DFT results

Crystal & Space group & Case & Functional & Remark & Surface energy γ [J/m2] \\
\hline
tetragonal NbCo$_4$Al$_5$ (1 1 0) surface & P4/mmm & 8.0 Å thick layer & DFT (PBEsol) & - & 2.3 \\
tetragonal Nb$_3$Ge$_2$ (1 0 0) surface & P4/mbm & 3.4 Å thick layer & r2SCAN meta-GGA & - & 2.4 \\
YAgAl & P-62m & (10-10) surface, 18.6 Å film & DFT (PBEsol) & - & 1.4 \\
Sc4TiSb5 & I4/mmm & (110) surface, 11.5 Å film & PET-OMat-S (machine-learned potential) & - & 0.5 \\
KTlI2 & R-3m & (11-20) surface, 7.4 Å film & r2SCAN meta-GGA & - & 0.2 \\
MgScZnIn & F-43m & (110) surface, 21.6 Å film & HSE06 hybrid DFT & doubtful: it includes the strain energy of another functional's geometry & 0.9 \\
Cd2SeTe & Pmn21 & (100) surface, 6.7 Å film & r2SCAN+rVV10 & doubtful: it includes the strain energy of another functional's geometry & 0.4 \\
tetragonal TiNb (1 1 0) surface & P4/mmm & 9.7 Å thick layer & SOGGA & - & 2.3 \\
orthorhombic Nb$_5$Sn (1 0 0) surface & Cmmm & 9.2 Å thick layer & r2SCAN+SOC & doubtful: it includes the strain energy of another functional's geometry & 2.1 \\
Nb5Pd2 & I4/mmm & (100) surface, 4.9 Å film & PET-OMat-S (machine-learned potential) & - & 2.1 \\
orthorhombic BiInSe$_3$ (0 0 1) surface & Pnma & 13.5 Å thick layer & SevenNet-0 (machine-learned potential) & - & 0.0 \\
MgYAu2Zn2 & P-3m1 & (11-20) surface, 8.9 Å film & HSEsol & doubtful: it includes the strain energy of another functional's geometry & 1.3 \\